First-principles data

Within HISS, low-density amorphous InGaZnO4 (5.24 g/cm³) with an O vacancy (number of atoms: 168, sample index: 1, Fermi level: CBM, reference: ½O2) (remark: a learned potential made the glass; not checked against measurements; corrected for the glass's own relaxation) is found to have a lowest formation energy plus long-range migration barrier (charge +2) of 5.36 eV.

Within DFT-r2SCAN, the (31-42) twin boundary in hcp Zr (remark: r2SCAN puts another bulk phase lower; may depend on the cell's size; the boundary is a wide layer) is found to have a radius of the largest interstitial hole, to the nearest nucleus of 2.29 Å.

C-doped Σ5 (001) twist grain boundary in fcc Cu (most stable solute configuration, Γ = 1/0.64 atoms/nm²) was studied in DFT-r2SCAN, where its shortest C-Cu distance from the solute equals 1.98 Å, its Bader charge of the C solute equals -1.04 e and its Voronoi volume of the C solute equals 7.8 Å³.

Within optB88-vdW//r²SCAN+rVV10, the reaction Mo(PhEt)2 → C16H19Mo* + H* (by C-H scission; Mo(PhEt)2 = bis(ethylbenzene)molybdenum) at a full inhibitor layer of (dimethylamino)trimethylsilane (bound by SiMe3(NMe2) → SiC5H14N* + ½ H2; 2.0 per nm²), less one molecule per cell, on Mo(110) (clean surface) (1.54 nm² of surface per supercell) (remark: not checked against measurements) is found to have an activation barrier (from the adsorbed state) of 0.17 eV.

Mg on Hf's site next to a vacancy of O in monoclinic HfO2 in P21/c (charge -1, spin 1/2, on the O site with 3 Hf at a mean 2.08 Å, about C1 symmetry, nucleus: O with 2 Hf at 1.99 to 2.01 Å and 1 Mg at 2.11 Å, 3.63 Å from the atom with the most spin) was studied in DFT-HSE06, where its principal ¹⁷O hyperfine value (smallest in size) equals -10.4 MHz, its principal ¹⁷O hyperfine value (middle in size) equals -10.4 MHz, its principal ¹⁷O hyperfine value (largest in size) equals -16.8 MHz and its core-polarization part of the isotropic ¹⁷O hyperfine coupling equals 1.47 MHz.

Interstitial C in 4H-SiC in P63mc (4H polytype, charge -1, Cs symmetry) was studied in HSE06 at r²SCAN's lattice, where its bond length C-C (at the defect) equals 1.428 Å.

Within DFT-r2SCAN, H_i in alpha-quartz SiO2 in P3221, trigonal (total magnetic moment 1 μB for q = 0 and 0 μB for q = -1) (remark: one charge is never the lowest (negative U); this method missed its lab check) is found to have a transition level above valence band (0/-1) of 3.87 eV and a transition level below conduction band (0/-1) of 2.74 eV.

a free-standing Hf0.5Zr0.5O2 slab (parent phase: polar orthorhombic Pca21, orientation: (001), cation layers: 6) (polar axis [001], Hf planes alternating with Zr planes, 1×2 cell, 1 × (O²⁻ adsorbed on the + face, O²⁻ removed from the − face) per 53 Å² cell) was studied in r²SCAN on r²SCAN+rVV10 geometries (remark: not checked against measurements; it may have no barrier to the lower form; rough, as the bare film leaves this phase; only metastable), where its energy change from the bare film (per pair of charges put on the faces, negative if favorable) equals 2.278 eV.